First-principles data

crystal	symmetry	case	theory	calculated widest gap near the Fermi level [eV]	calculated gap between filled and empty levels [eV]
MgY2GeO6	R-3	neutral germanium-on-magnesium antisite, simulation box of 40 atoms	r2SCAN+rVV10	3.026	3.026
InGa2Al5P8	Pm	-	r2SCANh	2.356	2.356